Task: estimate the RPBE result for the (105) BaZnBi$_2$ surface (No. 139) (remark: relaxed again to a volume 9% larger than its try's).
Answer: E$_{ad}$ of H using RPBE 0.05 eV

Q: What does RPBE give for the (11-1) surface of alpha-Zn2V2O7 (C2/c) (remark: relaxed again to a volume 10% larger than its try's)?
A: The E$_{ad}$ of H using RPBE is 0.16 eV.

Q: What does RPBE give for the (10-14) Tm$_2$GeTe surface (No. 166)?
A: The E$_{ad}$ of H using RPBE is 0.19 eV, the RPBE adsorption energy of NH is 0.00 eV and the ΔE_H* − ΔE_NH* from RPBE is 0.20 eV.

Task: estimate the RPBE result for the (0001) InTaS$_2$ surface (No. 187) (remark: relaxed again to a volume 9% larger than its try's).
Answer: E$_{ad}$ of H using RPBE 0.48 eV

Task: estimate the RPBE result for the (11-23) surface of Zr3N (R-3c).
Answer: E$_{ad}$ of H using RPBE -1.258 eV

Task: estimate the RPBE result for the (001) AgIn$_3$P$_2$Te$_2$ surface (No. 115) (remark: relaxed again to a volume 8% larger than its try's).
Answer: E$_{ad}$ of H using RPBE 1.51 eV

Task: estimate the RPBE result for the (111) eta-carbide-type Ti$_3$Cu$_3$O surface.
Answer: E$_{ad}$ of H using RPBE -0.85 eV

Q: What does RPBE give for the (11-21) NiPdSi surface (No. 189)?
A: The E$_{ad}$ of H using RPBE is -0.50 eV, the E$_{ad}$ of S using RPBE is -1.33 eV and the difference in energy of adsorption (H minus S) at the GGA-RPBE level is 0.84 eV.

Q: What does RPBE give for the (11-20) Hf$_5$Sn$_2$ surface (No. 164) (slab: large)?
A: The E$_{ad}$ of H using RPBE is -1.06 eV.

Task: estimate the RPBE result for the (10-14) Zr$_2$CN surface (No. 166).
Answer: E$_{ad}$ of H using RPBE 0.14 eV, RPBE adsorption energy of OH -0.673 eV and ΔE_H* − ΔE_OH* from RPBE 0.81 eV

Task: estimate the RPBE result for the (301) CoPd$_8$ surface (No. 139).
Answer: E$_{ad}$ of H using RPBE -0.43 eV

Q: What does RPBE give for the (10-10) Ta$_2$Mo$_3$Si surface (No. 194) (slab: large)?
A: The E$_{ad}$ of H using RPBE is -0.83 eV, the E$_{ad}$ of N using RPBE is -2.09 eV and the difference in energy of adsorption (H minus N) at the GGA-RPBE level is 1.256 eV.

Q: What does RPBE give for the (011) NiCuSnSb surface (No. 51) (slab: large)?
A: The E$_{ad}$ of H using RPBE is -0.253 eV.

Task: estimate the RPBE result for the (11-21) Mg$_2$In surface (No. 189).
Answer: E$_{ad}$ of H using RPBE -0.10 eV

Q: What does RPBE give for the (110) surface of Ir2MnGa (Fm-3m)?
A: The E$_{ad}$ of H using RPBE is -0.60 eV.

Task: estimate the RPBE result for the (310) Ti$_4$As$_3$ surface (No. 220) (slab: large).
Answer: E$_{ad}$ of H using RPBE -0.821 eV, RPBE adsorption energy of CO -2.06 eV and ΔE_H* − ΔE_CO* from RPBE 1.24 eV